At the RPBE//r2SCAN+rVV10 level, a neutral Bi atom on Si's site in 2×1-reconstructed clean Si(001) surface at −3.0% biaxial in-plane strain (2.22 nm² simulation cell) (remark: r2SCAN+rVV10 missed its lab check; may include the trapping of the dopant's carrier) shows an E(layer 6) − E(layer 9) of -0.11 eV.